Calculated properties

## ZnO, pair made of an Ag-on-Zn substitution and the Zn vacancy, charge 0, spin 1/2, about Cs symmetry, nucleus: Zn with 4 O at 1.97 to 1.98 Å, 2.99 Å from the atom with the most spin
hybrid DFT (HSE06) results
⁶⁷Zn electric quadrupole coupling e²qQ/h: -0.67 MHz
net spin within the atom's Voronoi cell: -0.003 electrons
atomic s spin population ρ_s (PAW sphere): -0.001 electrons
p-projected spin magnetization within the atom's PAW sphere: -0.001 electrons

## 3C-SiC (space group F-43m, cubic), Zn-on-Si substitution, 3C polytype, charge 0, spin 1, about C3v symmetry, nucleus: Zn with 4 C at 1.96 to 2.09 Å, part of the defect, 2.08 Å from the atom with the most spin
r2SCAN on HSE06 geometries results
⁶⁷Zn electric quadrupole coupling e²qQ/h: -41.0 MHz
net spin within the atom's Voronoi cell: 0.153 electrons

## wurtzite AlN (space group P63mc), Hf on Al's site next to Zn on Al's site, charge -1, spin 1/2, about Cs symmetry, nucleus: Zn with 4 N at 2.00 to 2.05 Å, part of the defect, 3.05 Å from the atom with the most spin
hybrid DFT (HSE06) results
remark: the sign means little, as η is near 1
⁶⁷Zn electric quadrupole coupling e²qQ/h: -8.02 MHz
η: 1

## ZnGaInO4 (space group P2/m, monoclinic), pair made of a W-on-In substitution and the Zn vacancy, Ga and Zn ordered in rows, charge 0, spin 1/2, on the In site with 6 O at a mean 2.19 Å, about C1 symmetry, nucleus: Zn with 5 O at 1.96 to 2.18 Å, 3.19 Å from the atom with the most spin
DD-PBE0 on HSE06 geometries results
remark: sensitive to the k-mesh
⁶⁷Zn electric quadrupole coupling e²qQ/h: 15.5 MHz
net spin within the atom's Voronoi cell: 0.007 electrons

## α-Al2O3, pair made of a N-on-O substitution and a Zn-on-Al substitution, charge 0, spin 1, about C1 symmetry, nucleus: Zn with 5 O at 1.91 to 2.22 Å and 1 N at 2.28 Å, part of the defect, 2.28 Å from the atom with the most spin
DD-PBE0 on HSE06 geometries results
⁶⁷Zn electric quadrupole coupling e²qQ/h: 22.9 MHz
net spin within the atom's Voronoi cell: 0.034 electrons